Computed values

compound	symmetry	case	theory	remark	result
NbW3S8	P-6m2, #187	neutral S-site vacancy (VS) (site 2 of 4), cell size N_atoms = 36	GFN1-xTB (tight binding)	doubtful: the average over energy may be far from the value at the Fermi level itself, and can even change the other way	average DOS within approximately ±0.4 eV of the Fermi level 0.264 states/eV per atom
Sn3Ge4Si2C	Cm	-	PBE	-	average DOS within approximately ±0.4 eV of the Fermi level 0.084 states/eV per atom; mixing enthalpy with respect to Cm Sn3Ge4Si3 and Cm Sn3Ge4C3 17.48 meV/atom
Ag5PdSn2	Pmm2, #25	-	LDA	-	average DOS within approximately ±0.4 eV of the Fermi level 0.309 states/eV per atom
Ru2RhPt	Pmm2, #25	Au-for-Ru substitution (AuRu) (next to 2 Pt, 4 Rh and 6 Ru), 12.5% Au doping	PBEsol	-	average DOS within approximately ±0.4 eV of the Fermi level 1.274 states/eV per atom